DFT results

1. Rb2CaNiF6 (Fm-3m): r²SCAN+U electric field gradient V_zz at Rb 0.00 ×10²¹ V/m², electric field gradient V_zz at Ca 0.00 ×10²¹ V/m², electric field gradient V_zz at Ni 0.00 ×10²¹ V/m², electric field gradient V_zz at F 5.74 ×10²¹ V/m², (V_xx − V_yy)/V_zz at the F site 0.00
2. NH₄Mg(HSO₄)(SO₄)·2H₂O (P-1): r²SCAN+rVV10 electric field gradient V_zz at N -0.70 ×10²¹ V/m², (V_xx − V_yy)/V_zz at the N site 0.72, modulus of the nitrogen nuclear quadrupole coupling e²Qq/h 0.344 MHz, highest NQR transition frequency for N 0.321 MHz, electric field gradient V_zz at Mg 0.37 ×10²¹ V/m², (V_xx − V_yy)/V_zz at the Mg site 0.42
3. RbScVBr6 (P-31c): r²SCAN+U+rVV10 electric field gradient V_zz at Rb -2.97 ×10²¹ V/m², (V_xx − V_yy)/V_zz at the Rb site 0.00, modulus of the rubidium nuclear quadrupole coupling e²Qq/h 9.58 MHz, highest NQR transition frequency for Rb 4.79 MHz, electric field gradient V_zz at Sc -0.027 ×10²¹ V/m², (V_xx − V_yy)/V_zz at the Sc site 0.00
4. EuZnH₄ (Pnma): r2SCAN electric field gradient V_zz at Eu 5.89 ×10²¹ V/m², (V_xx − V_yy)/V_zz at the Eu site 0.41, modulus of the europium nuclear quadrupole coupling e²Qq/h 129 MHz, highest NQR transition frequency for Eu 37.4 MHz, electric field gradient V_zz at Zn -3.16 ×10²¹ V/m², (V_xx − V_yy)/V_zz at the Zn site 0.20
5. C₁₂H₁₀CuIN₄ (P-1): r²SCAN+rVV10 electric field gradient V_zz at Cu 14.2 ×10²¹ V/m², (V_xx − V_yy)/V_zz at the Cu site 0.51, modulus of the copper nuclear quadrupole coupling e²Qq/h 75.4 MHz, highest NQR transition frequency for Cu 39.3 MHz, electric field gradient V_zz at I 16.1 ×10²¹ V/m², (V_xx − V_yy)/V_zz at the I site 0.24
6. LaRu₂Si₂N (I4/mmm): r2SCAN electric field gradient V_zz at La -11.9 ×10²¹ V/m², (V_xx − V_yy)/V_zz at the La site 0.00, modulus of the lanthanum nuclear quadrupole coupling e²Qq/h 59.4 MHz, highest NQR transition frequency for La 12.7 MHz, electric field gradient V_zz at Ru 12.6 ×10²¹ V/m², (V_xx − V_yy)/V_zz at the Ru site 0.00
7. ordered Sc₃Ga₀.₅Al₁.₅ (P2₁/m): r2SCAN electric field gradient V_zz at Ga 0.83 ×10²¹ V/m², (V_xx − V_yy)/V_zz at the Ga site 0.47, modulus of the gallium nuclear quadrupole coupling e²Qq/h 3.45 MHz, highest NQR transition frequency for Ga 1.79 MHz
8. double perovskite Sr₂LuBiO₆: r2SCAN electric field gradient V_zz at Sr -4.97 ×10²¹ V/m², (V_xx − V_yy)/V_zz at the Sr site 0.20, modulus of the strontium nuclear quadrupole coupling e²Qq/h 36.7 MHz, highest NQR transition frequency for Sr 6.09 MHz, electric field gradient V_zz at Lu 2.59 ×10²¹ V/m², (V_xx − V_yy)/V_zz at the Lu site 0.48
9. Sc6Ge2AsTe3 (C2/m): r2SCAN electric field gradient V_zz at Ge 0.57 ×10²¹ V/m², (V_xx − V_yy)/V_zz at the Ge site 0.30, modulus of the germanium nuclear quadrupole coupling e²Qq/h 2.71 MHz, highest NQR transition frequency for Ge 0.448 MHz, electric field gradient V_zz at As -0.27 ×10²¹ V/m², (V_xx − V_yy)/V_zz at the As site 0.91
10. Ba₆AgAu₂ (Pnnm): r2SCAN electric field gradient V_zz at Ag 1.85 ×10²¹ V/m², (V_xx − V_yy)/V_zz at the Ag site 0.82
11. Mo2Pd6Ag (P-6m2): r2SCAN electric field gradient V_zz at Mo 1.82 ×10²¹ V/m², (V_xx − V_yy)/V_zz at the Mo site 0.00, modulus of the molybdenum nuclear quadrupole coupling e²Qq/h 0.966 MHz, highest NQR transition frequency for Mo 0.290 MHz, electric field gradient V_zz at Ag -2.86 ×10²¹ V/m², (V_xx − V_yy)/V_zz at the Ag site 0.00
12. Rb₂ReBr₂Cl₄ (I4/mmm): r²SCAN+rVV10 electric field gradient V_zz at Cl 14.0 ×10²¹ V/m², (V_xx − V_yy)/V_zz at the Cl site 0.00, modulus of the chlorine nuclear quadrupole coupling e²Qq/h 27.6 MHz, highest NQR transition frequency for Cl 13.8 MHz
13. Sc₆AgC₄ (Cmcm): r2SCAN electric field gradient V_zz at Ag 11.3 ×10²¹ V/m², (V_xx − V_yy)/V_zz at the Ag site 0.66
14. Ti₄Ru₃Ga (P4/mmm): r2SCAN electric field gradient V_zz at Ga -1.49 ×10²¹ V/m², (V_xx − V_yy)/V_zz at the Ga site 0.00, modulus of the gallium nuclear quadrupole coupling e²Qq/h 6.14 MHz, highest NQR transition frequency for Ga 3.07 MHz
15. RbEuAsS₃ (P2₁/c): r²SCAN+rVV10 electric field gradient V_zz at Rb 2.74 ×10²¹ V/m², (V_xx − V_yy)/V_zz at the Rb site 0.49, modulus of the rubidium nuclear quadrupole coupling e²Qq/h 8.84 MHz, highest NQR transition frequency for Rb 4.59 MHz, electric field gradient V_zz at Eu 8.60 ×10²¹ V/m², (V_xx − V_yy)/V_zz at the Eu site 0.70
16. Ba₃MnSn₂O₉ (P-3m1): r²SCAN+U electric field gradient V_zz at Mn 0.28 ×10²¹ V/m², (V_xx − V_yy)/V_zz at the Mn site 0.02, modulus of the manganese nuclear quadrupole coupling e²Qq/h 2.25 MHz, highest NQR transition frequency for Mn 0.676 MHz, electric field gradient V_zz at Sn -0.29 ×10²¹ V/m², (V_xx − V_yy)/V_zz at the Sn site 0.01